HfInSe2 (R3m), (11-20) surface, 3.6 Å film | SevenNet-l3i5 (machine-learned potential) | surface energy 0.29 J/m2
K3F2Br (Immm), (100) surface, 4.3 Å film | PBEsol | surface energy 0.25 J/m2
Nb5S2 (I4/mmm), (110) surface, 11.8 Å film | MACE-MPA-0 (machine-learned potential) | surface energy 1.42 J/m2
Au8Rh (I4/mmm), (110) face, 12.1 Å thin film | r2SCAN | surface energy 1.08 J/m2
CrHf2N3 (I4/mmm), (001) face, 13.1 Å thin film | r²SCAN+rVV10 (remark: doubtful: it includes the strain energy of another functional's geometry) | surface energy 1.45 J/m2
Al3FeSc4 (P4/mmm), (110) face, 11.3 Å thin film | r2SCAN (remark: doubtful: it includes the strain energy of another functional's geometry) | surface energy 1.66 J/m2
Cu2InSn (Pmmn), (001) face, 14.2 Å thin film | PBEsol | surface energy 0.97 J/m2
CuRh4 (R-3m), (10-11) face, 6.9 Å thin film | PBEsol | surface energy 2.71 J/m2
V3Cu2 (I4/mmm), (001) surface, 6.9 Å film | BLYP (remark: doubtful: it includes the strain energy of another functional's geometry) | surface energy 1.65 J/m2
Ag7Au2Ga2 (C2/m), (010) face, 8.0 Å thin film | HSE06 (remark: doubtful: it includes the strain energy of another functional's geometry) | surface energy 1.03 J/m2
Al8Co3Cu2 (Cmmm), (110) face, 6.5 Å thin film | r2SCAN | surface energy 1.56 J/m2
S3Sc2Y (P-3m1), (11-20) face, 7.4 Å thin film | HSE12s (remark: doubtful: it includes the strain energy of another functional's geometry) | surface energy 1.06 J/m2
ScGa2N3 (Cmc21), (010) surface, 8.6 Å film | PET-OMat-S (machine-learned potential) | surface energy 1.44 J/m2
Ag3Hf (P4/nmm), (100) face, 6.4 Å thin film | HSE06 (remark: doubtful: it includes the strain energy of another functional's geometry) | surface energy 1.32 J/m2
L21 Cu2ErIn, (110) face, 6.9 Å thin film | MACE-MPA-0 (machine-learned potential) | surface energy 1.09 J/m2
hexagonal lanthanum(III) bromide, (0001) face, 11.1 Å thin film | LDA (remark: doubtful: it includes the strain energy of another functional's geometry) | surface energy 0.47 J/m2
AuPt2 (I4/mmm), (110) face, 9.9 Å thin film | r2SCAN | surface energy 1.72 J/m2
Ta2Ni3Zn (P63/mmc), (10-10) surface, 4.2 Å film | SevenNet-0 (machine-learned potential) | surface energy 2.16 J/m2
AlCo3 (P-6m2), (11-20) face, 5.1 Å thin film | PBEsol | surface energy 2.34 J/m2
Co5Hf4Y (P4/mmm), (101) face, 9.2 Å thin film | HSE06 (remark: doubtful: it includes the strain energy of another functional's geometry) | surface energy 2.36 J/m2
Au4NiY5 (P4/mmm), (101) face, 3.4 Å thin film | HSE06 (remark: doubtful: it includes the strain energy of another functional's geometry) | surface energy 1.30 J/m2
AlCa6Ga (I4/mmm), (100) face, 10.5 Å thin film | r2SCAN | surface energy 0.59 J/m2
MnP-type vanadium(II) sulfide, (110) face, 6.9 Å thin film | PET-OMat-S (machine-learned potential) | surface energy 1.10 J/m2
CsInBr2 (C2/c), (001) surface, 6.7 Å film | PBEsol | surface energy 0.06 J/m2